compound & space group & case & theory & remark & lowest zone-center optical phonon frequency (negative if imaginary) [1/cm] \\
\hline
SrSc2HfO6 & Imm2 & - & SevenNet-0 (machine-learned potential) & - & -97.82 \\
MnWPAs & P3m1 & - & MACE-MPA-0 (machine-learned potential) & not the ground state & 134.7 \\
YAl$_2$N$_3$ & Immm & using the YSc$_2$N$_3$ cell parameters & DFT (PBEsol) & - & -312.4 \\
Li$_2$ZnTaO$_4$ & P-6m2 & - & PET-OMat-S (machine-learned potential) & - & 49.40 \\